According to DFT (r2SCAN), PtAuIn$_2$ (P$\bar{3}$m1, no. 164) has a nearest neighbours (Pt–Au) of 2.74 Å and a nearest neighbours (Pt–In) of 2.76 Å.
According to r²SCAN+rVV10, Y$_4$SnAsTe$_2$ (P2/m, no. 10) has a plasma frequency of 3.47 eV, a rms Fermi velocity of 7.10 ×10⁵ m/s, a resistivity times mean free path of 29.1 ×10⁻¹⁶ Ω m², a lowest plasma frequency of 3.29 eV, a highest plasma frequency of 3.59 eV and a resistivity times mean free path along best axis of 27.3 ×10⁻¹⁶ Ω m².
At the DFT (r2SCAN) level, YPdAs (P6$_3$/mmc, no. 194) shows a unscreened plasma energy of free electrons of 1.98 eV, a least unscreened plasma energy over polarisations of 1.66 eV, a lowest plasmon of 14.63 eV, a sunlight absorbed by an opaque piece of 53 %, a daylight through a 10 nm film of 24 % and a width of hyperbolic range of 0.00 eV.
At the DFT (r2SCAN) level, La$_2$Au$_4$Ga$_3$Sb (P$\bar{4}$m2, no. 115) shows an electrons per atom (filled shells, Ga 4s) of 1.3, a band centre from the Fermi level (filled shells, Ga 4s) of -6.43 eV, an electrons per atom (filled shells, Ga 4p) of 2.3, a band centre from the Fermi level (filled shells, Ga 4p) of -3.09 eV, an electrons per atom (filled shells, Sb 5s) of 1.6 and a band centre from the Fermi level (filled shells, Sb 5s) of -9.80 eV.
At the r²SCAN+rVV10 level, UCl4F (I4/m) shows a field gradient Vzz (Cl) of 5.26 ×10²¹ V/m², a field gradient's asymmetry (Cl) of 0.46, a quadrupole coupling size (Cl) of 10.4 MHz, a highest NQR line (Cl) of 5.37 MHz, a field gradient Vzz (F) of 6.66 ×10²¹ V/m² and a field gradient's asymmetry (F) of 0.00.
According to DFT (r2SCAN), Lu$_5$Ge$_3$O (P6$_3$/mcm, no. 193) has an absorption of a small sphere in water (400 to 700 nm) of 13 μm²/μm³ and an absorption of a small sphere in water (700 to 1350 nm) of 5.8 μm²/μm³.
According to DFT (r2SCAN), Sc$_7$Fe$_2$Se$_2$ (Imm2, no. 44) has a states at the Fermi level of 0.40 per eV per atom.
At the r²SCAN+U level, Li$_3$CrF$_6$ (C2/c, no. 15) shows an electrons per atom (filled shells, Cr 3d) of 3.9, a band centre from the valence band top (filled shells, Cr 3d) of -2.08 eV, an electrons per atom (filled shells, F 2p) of 5.7 and a band centre from the valence band top (filled shells, F 2p) of -3.69 eV.